Calculated properties

An O atom (bonded to 1 H at 0.99 Å, 1 Zn at 2.13 Å, 1 Hf at 2.20 Å and 1 In at 2.37 Å; bonded to the added H; 0.6 Å into the amorphous In3GaZn2O8 from the interface) at an O vacancy with added H (charge +3; 1.1 Å into the amorphous In3GaZn2O8 from the interface) in a stack of all-amorphous HfO2-on-In3GaZn2O8 stack was studied in HSE06 (remark: one small model of the interface; includes a wider rearrangement of the stack; atoms move off their sites; the passivant doesn't stay bonded at the defect), where its intrinsic-atomic-orbital (IAO) charge of O (ground state) equals -0.87 e.
Within HSE06, an O atom (bonded to 2 Si at 1.59 to 1.64 Å with an angle of 124°; 2.7 Å from the defect's centre; 2.2 Å into the amorphous SiO2 from the interface) at an O vacancy with added 2 F (charge 0; 0.5 Å into the amorphous HfO2 from the interface) in a stack of all-amorphous HfO2-on-SiO2 stack (remark: one small model of the interface; includes a wider rearrangement of the stack) is found to have an intrinsic-atomic-orbital (IAO) charge of O (ground state) of -0.91 e.
Within HSE06, an O atom (bonded to 3 Hf at 2.01 to 2.25 Å; 0.4 Å from the defect's centre; 5.1 Å into the amorphous HfO2 from the interface) at an O vacancy (charge +2; 5.3 Å into the amorphous HfO2 from the interface) in a stack of HfO2/Si(001) (remark: one small model of the interface; includes a wider rearrangement of the stack; atoms move off their sites; the defect has rebonded away from its first site) is found to have an intrinsic-atomic-orbital (IAO) charge of O (ground state) of -0.75 e.